Computed values

formula; space group; case; theory; remark; surface energy per unit area [J/m^2]
TaPd2Cu; I4/mmm; (100) surface, 5.8 Å film; PET-OMAD-S (machine-learned potential); -; 2.29
monoclinic Co₃CuAl₄; P2/m, No. 10; (110) surface plane, 6.9 Å film; MACE-MPA-0 (machine-learned potential); -; 1.79
orthorhombic Rh₃Ga; Pmmn, No. 59; (100) surface plane, 6.6 Å film; rev-vdW-DF2; doubtful: it includes the strain energy of another functional's geometry; 1.87
cubic TiMnPtAl; F4̄3m, No. 216; (110) surface plane, 6.3 Å film; r2SCAN+rVV10; -; 1.91
Ti5VGa6; Immm; (001) surface, 11.7 Å film; HSE06 hybrid DFT; doubtful: it includes the strain energy of another functional's geometry; 1.61
orthorhombic K₂CuNbS₄; Fddd, No. 70; (100) surface plane, 5.5 Å film; DFT (PBEsol); -; 1.03
Ca2CuFeO3S; P4/nmm; (100) surface, 7.5 Å film; r2SCAN meta-GGA; -; 0.87
monoclinic La₂ZnIrO₆; P2₁/c, No. 14; (010) surface plane, 11.5 Å film; r2SCAN meta-GGA; -; 1.37